Computed values

tetragonal Ag2YbSi2 (I4/mmm, no. 139) | r2SCAN | density ρ 7.98 g/cm³ | energy above the convex hull of competing phases -5 meV/atom | cohesive energy Ec 3.77 eV atom⁻¹
half-Heusler YPdBi (F-43m) | r2SCAN+rVV10 | density ρ 9.11 g/cm³ | energy above the convex hull of competing phases -143 meV/atom | cohesive energy Ec 4.83 eV atom⁻¹
tetragonal ZnNi2CoN (P4/mmm, no. 123) | r2SCAN | density ρ 8.19 g/cm³ | energy above the convex hull of competing phases -1 meV/atom | cohesive energy Ec 4.20 eV atom⁻¹ | N(EF) 0.35 per eV per atom
rhombohedral BiHg2Au3 (R3m, no. 160) | r2SCAN | density ρ 15.42 g/cm³ | cohesive energy Ec 2.17 eV atom⁻¹ | N(EF) 0.34 per eV per atom
TlGeBr3 (R-3) | r2SCAN | density ρ 4.57 g/cm³ | energy above the convex hull of competing phases 30 meV/atom | cohesive energy Ec 2.73 eV atom⁻¹
Cu2Zr2Te5 (C2/m), no spin | r2SCAN | density ρ 6.16 g/cm³ | cohesive energy Ec 4.09 eV atom⁻¹ | N(EF) 0.101 per eV per atom
hexagonal NbInHg2S2 (P-6m2, no. 187) | r2SCAN+rVV10 | density ρ 8.41 g/cm³ | energy above the convex hull of competing phases 68 meV/atom | cohesive energy Ec 3.48 eV atom⁻¹ | N(EF) 0.36 per eV per atom
Mg3AsP (R-3) | r2SCAN+rVV10 | density ρ 2.77 g/cm³ | energy above the convex hull of competing phases 67 meV/atom | cohesive energy Ec 3.14 eV atom⁻¹
orthorhombic SiSbH (Cmc21, no. 36) | r2SCAN+rVV10 | density ρ 3.98 g/cm³ | energy above the convex hull of competing phases 99 meV/atom | cohesive energy Ec 3.22 eV atom⁻¹
Ti2ReGa (Fm-3m) | r2SCAN | density ρ 9.61 g/cm³ | energy above the convex hull of competing phases 94 meV/atom | cohesive energy Ec 5.42 eV atom⁻¹ | N(EF) 0.31 per eV per atom
orthorhombic CuScSi (Pmma, no. 51) | r2SCAN | density ρ 4.68 g/cm³ | cohesive energy Ec 4.64 eV atom⁻¹ | N(EF) 0.471 per eV per atom [observed: CuScSi (TiNiSi type, Pnma): density 4.81 g/cm³ (X-ray density, X-ray diffraction)]
orthorhombic Ti2HfB4 (Immm, no. 71) | r2SCAN | density ρ 7.30 g/cm³ | energy above the convex hull of competing phases 4 meV/atom | cohesive energy Ec 6.75 eV atom⁻¹ | N(EF) 0.28 per eV per atom
orthorhombic MgLi2O2 (Pbcn, no. 60) | r2SCAN | density ρ 2.45 g/cm³ | cohesive energy Ec 4.33 eV atom⁻¹
hexagonal Ta3Bi2S6 (P63/mcm, no. 193) | optB86b-vdW | density ρ 7.74 g/cm³ | energy above the convex hull of competing phases -32 meV/atom | N(EF) 0.29 per eV per atom
rhombohedral Ag3RhYb2 (R-3m, no. 166) | r2SCAN | density ρ 10.72 g/cm³ | energy above the convex hull of competing phases 42 meV/atom | cohesive energy Ec 3.37 eV atom⁻¹ | N(EF) 0.60 per eV per atom
hexagonal indium(III) chloride (InCl3) (P63/mcm, no. 193) | r2SCAN+rVV10 | density ρ 3.36 g/cm³ | energy above the convex hull of competing phases 74 meV/atom | cohesive energy Ec 3.03 eV atom⁻¹ [observed: InCl3 (C2/m): density 3.45 g/cm³, cohesive energy 2.92 eV per atom (heats of formation)]